Within BLYP, a neutral vacancy on the magnesium sublattice (site 2 of 2) in Mg$_7$TiH$_{16}$ (#225) (24-atom cell, μ$_i$ = μ$_i$(pure element)) (remark: doubtful: it includes the strain energy of another functional's geometry) is found to have an E$_{form}$ of 1.71 eV.